MACE-MPA-0 (machine-learned potential) predicts that AlCo₂Sc₂ (Immm) has a volume of 15.9 Å³ per atom. PET-MAD-S 1.6 (machine-learned potential) gives Cd4SSeTe2 (I-42m) a volume of 31.0 Å³ per atom. DFT (r2SCAN) predicts that AsBiNbTa (Pmm2) has a volume of 20.2 Å³ per atom. DFT (r2SCAN) gives rock salt BaO a volume of 21.3 Å³ per atom.